Calculated properties

Zn2CdS3 (Cmc21)
functional: HSEsol
remark: doubtful: it includes the strain energy of another functional's geometry
enthalpy of mixing ΔH_mix from the P63mc end members CdS and ZnS: 3.700 meV per atom

WPb₂ (P6₂22, No. 180)
functional: PET-MAD-S 1.6 (machine-learned potential)
enthalpy of formation: 1.10 eV/atom

rutile germania (P4₂/mnm, No. 136), (100) slab, 11.1-Å-thick slab
functional: PBEsol
surface energy σ: 1.11 J m-2

TiPtSi₂ (Pmc2₁, No. 26), (010) slab, 9.4-Å-thick slab
functional: LDA
WF: 5.01 eV

PdNiSi (Amm2, No. 38), (010) slab, 11.2-Å-thick slab
functional: PBEsol
calculated electronic band gap: 0.00 eV

Ge₃Si₃N₈ (R3̄m, No. 166), In_Si, sublattice concentration 1/6
functional: PBE
remark: doubtful: it includes the strain energy of another functional's geometry
substitution energy E_sub: 6.08 eV

NaMgBO₃ (C2/c, No. 15), Ge_B, sublattice concentration 1/6
functional: MACE-MPA-0+D3(BJ) (machine-learned potential)
substitution energy E_sub: 4.51 eV

θ-aluminum oxide, (100) slab, 5.8-Å-thick slab
functional: rev-vdW-DF2
remark: doubtful: it includes the strain energy of another functional's geometry
surface energy σ: 0.85 J m-2
measured: Al2O3 (phase not stated): mean surface energy = 0.905 J/m² (face)

InSbSeTe₂ (R3m, No. 160), sheet, thickness of 2 layers
functional: PBEsol+D3(BJ)
remark: doubtful
WF: 5.43 eV

Ge2SiC (P3m1), (11-20) surface, 3.5 Å film
functional: r2SCAN
calculated direct gap Eg,dir: 0.597 eV

HfGe2 (Cmcm)
functional: PBE
density of states within about 0.2 eV of the Fermi energy: 0.263 states/eV per atom

InSbTe₃ (R3m, No. 160)
functional: optB88-vdW
remark: doubtful
density of states within about 0.2 eV of the Fermi energy: 0.180 states/eV per atom

Ti2TaVSi4 (Pmm2)
functional: vdW-DF-cx
density of states within about 0.4 eV of the Fermi energy: 0.579 states/eV per atom

YSc₂N₃ (C2/m, No. 12), S_N (site 1 of 2), sublattice concentration 1/15
functional: MACE-MPA-0 (machine-learned potential)
substitution energy E_sub: 0.23 eV

Sr₂SnS₄ (Ama2, No. 40), V_Sr⁰ (8-fold site), supercell of 28 atoms
functional: r2SCAN
mean radial shift ⟨Δr⟩ of the defect's first neighbours (negative if inward): 0.099 Å
largest displacement of a host atom: 0.488 Å

LiAg₂Cd (Fm3̄m, No. 225)
functional: LDA
density of states within about 0.4 eV of the Fermi energy: 0.299 states/eV per atom